Calculated properties

tetragonal Sc2GaN3 (I4/mmm) / DFT (PBEsol) / hole mass (harmonic mean over directions): 0.338 m_e
tetragonal PbZrO3 (P4mm) / WC / hole mass (harmonic mean over directions): 0.563 m_e
orthorhombic Cd2ZnSe2Te (Imm2) / DFT (PBEsol) / hole mass (harmonic mean over directions): 0.111 m_e
monoclinic HfSn3S8 (Cm) / r²SCAN+rVV10 / hole mass (harmonic mean over directions): 0.604 m_e
rhombohedral ordered MgS0.5Se0.5 (R3m) / DFT (PBEsol) / hole mass (harmonic mean over directions): 0.562 m_e
tetragonal BaPbHfSnO6 (P4mm), 1/1 SL / SCAN (remark: doubtful) / hole mass (harmonic mean over directions): 1.726 m_e
orthorhombic Cd3STeSe (Pmm2), 1/1 SL / GLLB-SC / hole mass (harmonic mean over directions): 0.263 m_e
trigonal ZrSnSe2S2 (P3m1), 2/2 SL / DFT-LDA / hole mass (harmonic mean over directions): 0.297 m_e
cubic perovskite LaAlO3 / TPSS (remark: doubtful) / hole mass (harmonic mean over directions): 0.887 m_e
hexagonal ordered Sn0.5Ge0.5C (P63mc) / DFT (PBEsol) / hole mass (harmonic mean over directions): 0.313 m_e
Cd4Zn2Se3S3 (Pm), 1 + 1 superlattice / PBE+D3(BJ) / hole mass (harmonic mean over directions): 0.247 m_e
orthorhombic ordered LaTeBr0.5Cl0.5 (Pmc21), 1/1 SL / DFT (PBE) / hole mass (harmonic mean over directions): 0.560 m_e
hexagonal ordered W0.5Mo0.5SeS (P-6m2), 4/4 SL / GLLB-SC / hole mass (harmonic mean over directions): 0.841 m_e
triclinic ordered YTa0.5Nb0.5O4 (P-1), 2/2 SL / SCAN / hole mass (harmonic mean over directions): 1.797 m_e
In3GaTe2S2 (P3m1) / SCAN / hole mass (harmonic mean over directions): 0.343 m_e
rhombohedral ordered Al0.5In0.5P0.5As0.5 (R3m) / DFT (PBE) / hole mass (harmonic mean over directions): 0.175 m_e